First-principles data

La3CoSn3 (C2/m, monoclinic) was studied in r2SCAN, where its states at the Fermi level per eV per atom of its element (La 5d) equals 0.50, its states at the Fermi level per eV per atom of its element (La 4f) equals 0.042, its states at the Fermi level per eV per atom of its element (Co 3d) equals 0.29, its states at the Fermi level per eV per atom of its element (Sn 5s) equals 0.010 and its states at the Fermi level per eV per atom of its element (Sn 5p) equals 0.16.
UTaN2 (Pnma, orthorhombic) was studied in r2SCAN, where its sizes of spin moments (with spin-orbit coupling, U) equals 1.15 μB.
Within r2SCAN, GdPdSb (P6_3mc, hexagonal) is found to have a largest spin moment within a sphere of 7.07 μB and a best other order less best altermagnet of -6.0 meV per magnetic atom.
Within r2SCAN, TbNiGe2 (Cmcm, orthorhombic) is found to have an interband ε2 (3 eV) of 13 and an interband ε2 (5 eV) of 11.
Within r2SCAN, Sc4CoAu (C2/c, monoclinic) (remark: metallic, and in good metals electrons carry most of the heat) is found to have a bulk over shear modulus of 3.46, a longitudinal sound speed of 4.26 km/s, a transverse sound speed of 1.95 km/s, a mean sound speed of 2.19 km/s, a Debye temperature of 239 K and a minimum lattice thermal conductivity of 0.61 W/(m K).
Within r2SCAN, Ag2RhV2Se6 (P-1, triclinic) is found to have an electrons per atom (filled shells, Ag 4d) of 9.8, a band centre from the valence band top (filled shells, Ag 4d) of -3.80 eV, an electrons per atom (filled shells, Rh 4d) of 8.0, a band centre from the valence band top (filled shells, Rh 4d) of -2.68 eV, an electrons per atom (filled shells, V 3d) of 3.7 and a band centre from the valence band top (filled shells, V 3d) of -1.83 eV.
Within r2SCAN, EuGa2As2O7 (R32, rhombohedral) is found to have a nearest neighbours (Ga–O) of 1.77 Å, a nearest neighbours (As–O) of 1.79 Å and a nearest neighbours (Eu–O) of 2.57 Å.
Within r2SCAN, Hf2ZrRh3 (P4/mmm, tetragonal) is found to have an interband ε2 (0.5 eV) of 77, an interband ε2 (0.75 eV) of 70, an interband ε2 (1 eV) of 36, an interband ε2 (1.25 eV) of 21, an interband ε2 (1.5 eV) of 18 and an interband ε2 (2 eV) of 13.